With r²SCAN+rVV10, we obtain for PbGe3 in P-6m2, #187 a formation energy per atom of 0.20 eV per atom.
With vdW-DF-cx, we obtain for AgNaNiF4 in I4mm, #107 (remark: doubtful: it includes the strain energy of another functional's geometry) a formation energy per atom of -1.80 eV per atom.